Calculated properties

Measurements on Al2O3 (phase not stated) find a density of 3.99 g/cm³ (298 K, hexagonal). Al2O3 in R-3 was studied in PBE, where its density equals 3.677 g/cm³, its mean distance to the nearest neighbour equals 1.865 Å, its lattice constant a equals 4.850 Å, its lattice constant c equals 13.56 Å and its shortest distance from Al to another atom equals 1.847 Å.